DFT results

r²SCAN+rVV10 gives a cluster of 2 antimony atoms on hydroxylated monoclinic HfO2(-111) with terminal and bridging OH densities of 2.3 and 2.3 per nm² (without surface reaction) (remark: this method missed its lab check) an energy change on going from the flat-lying to the heaped or upright form of 0.55 eV.
HSE06 hybrid DFT gives the (Al_{Y}–N_{O}) defect complex in cubic Y2O3 (ground-state configuration in each charge state) (remark: the supercell may bias an open shell's anisotropy; not checked against measurements) an ε(+2/0) − E_VBM at ΔV/V = -1.5% (hydrostatic) of 2.239 eV, an ε(+2/0) − E_VBM at ΔV/V = +1.5% (hydrostatic) of 2.332 eV, a thermodynamic transition level +2/0 above the valence band edge for -2% biaxial strain on (001), in the most stable defect orientation of 2.204 eV, a thermodynamic transition level +2/0 above the valence band edge for +2% biaxial strain on (001), in the most stable defect orientation of 2.307 eV, a thermodynamic transition level (+2/0) relative to the valence band maximum, uniaxial stress along [110] giving -1% strain, energetically preferred orientation of 2.297 eV and a thermodynamic transition level (+2/0) relative to the valence band maximum, uniaxial stress along [110] giving +1% strain, energetically preferred orientation of 2.309 eV.
r2SCAN meta-GGA predicts that Cl diffusion along the (11-22)[1-100] symmetric tilt grain boundary in hcp Ru (remark: this method missed its lab check) has an energy of substitutional Cl relative to the lowest-energy Cl configuration there of 0.00 eV, an energy of the Cl–vacancy pair on the Ru lattice sites above the Cl ground-state configuration there of 0.99 eV and an energy of interstitial or interstitialcy Cl above the most favourable Cl configuration there of 1.58 eV.
r²SCAN ΔSCF gives Sc on Si's site next to interstitial C in 4H-SiC [P63mc] (4H polytype, charge -1, on the Si site with 4 C at 1.88 to 1.89 Å and the C site with 4 Si at 1.89 Å, atom: Sc with 6 C at 2.10 to 2.72 Å, part of the defect) (remark: such values missed their lab check, which had only other elements) a ΔEB(Sc 2p) relative to Sc_Si (q = -1) of -0.97 eV, an initial-state contribution to the Sc 2p core-level shift relative to substitutional Sc on the Si site in charge state -1 of -0.85 eV and a final-state relaxation contribution to the Sc 2p BE shift (reference: Sc on the Si sublattice at charge -1) of -0.12 eV.
r²SCAN+rVV10 on r²SCAN geometries predicts that the recoil ejection of Cu from the surface of clean Cu(111) surface after addition of 6.1 F/nm² (Cu launched straight out along the surface normal, 9×Cu-Cu + 1×Cu-F bonds, 1.44 Å under the highest atom, A = 0.66 nm², T = 0 K) (remark: the same calculation in r2SCAN missed its lab check on differences between elements' cohesive energies) has a neutral Cu removal energy at frozen geometry of 4.79 eV.
r²SCAN ΔSCF on r²SCAN+rVV10 geometries predicts that a C atom (in CH3Al; bonded to 3 H and Al) of the adsorbed product of the step AlMe2* → AlMe* + Me* (earlier: AlMe3 monomer dissociates at its bond to Me) on bare (100)-oriented germanium surface with asymmetric dimers in a primitive (2×2) pattern (at a coverage of 0.78/nm²) (remark: its lab check passed, but had no case like this; the product may have lower forms) has a C 1s BE (vs. E_vac of the adsorbate-free surface, one-point calibration to experiment) of 288.23 eV.
r2SCAN meta-GGA gives Si on B's site next to a vacancy of B in BN [F-43m] (charge -2) (remark: such values missed their lab check, which had only other elements) an initial-state B 1s BE shift vs. pristine bulk (one atom, 2.2 Å from defect center) of -1.46 eV, an initial-state B 1s core-level binding-energy shift relative to the perfect crystal, averaged over 2 atoms 2.8 Å from the defect center of -1.69 eV, an initial-state B 1s core-level binding-energy shift relative to the perfect crystal, averaged over 4 atoms 3.3 Å from the defect center of -1.76 eV and an initial-state B 1s BE shift vs. pristine bulk (one atom, 3.7 Å from defect center) of -1.81 eV.
r²SCAN+rVV10 gives planar-constrained hexagonal h-AlN with 8.33% of the cations replaced by Ca and 8.33% by Hf (Al40Ca4Hf4N48 SQS supercell, one configuration, coherent with wurtzite (0001) at +3% biaxial strain) a Q_Bader(Al), mean of 2.51 e, a Q_Bader(Ca), mean of 1.37 e, a Q_Bader(Hf), mean of 2.35 e and a Q_Bader(N), mean of -2.41 e.